{"formula": "PbHgSTe", "sg": "R3m", "case": "cell parameters taken from CdPbSTe", "xc": "DFT (LDA)", "lowest optical phonon at the zone centre (negative if imaginary) [cm⁻¹]": 65.72}